According to LDA, fluorite titania (at 7.5 GPa) has an enthalpy relative to the P21/c structure of 209.1 meV/atom.